Calculated properties

Within r2SCAN+rVV10, tetragonal Ba2Ag3AuSb4 (P-4m2, #115) is found to have a plasma frequency of 4.23 eV, a rms Fermi velocity of 7.42 ×10⁵ m/s, a resistivity times mean free path of 22.2 ×10⁻¹⁶ Ω m², a lowest plasma frequency of 2.07 eV, a highest plasma frequency of 4.97 eV and a resistivity times mean free path along best axis of 16.6 ×10⁻¹⁶ Ω m².